Simulation summary

formula & symmetry & method & magnetisation [T] & spin polarisation at Fermi level [%] \\
\hline
Ba$_7$Au$_2$In$_2$ & Cmmm & r²SCAN & 0.010 & -5 \\
monoclinic K1 Se3 Ti1 Zn1 & P2$_{1}$/m, no. 11 & r2SCAN+rVV10 & 0.079 & 100 \\